First-principles data

| crystal | space group | method | lowest zone-center optical phonon frequency (negative if imaginary) [cm⁻¹] |
|---|---|---|---|
| rhombohedral ScBi2Te4 | R-3m, #166 | rVV10 | 21.80 |
| RhGa2Al6 | P-62m | PBEsol | 93.49 |
| triclinic C10H5FN2 | P-1, #2 | HSE06+D3(BJ) | 43.95 |
| cubic Fe12Mn3Ni | Pm-3m, #221 | PBEsol | 157.2 |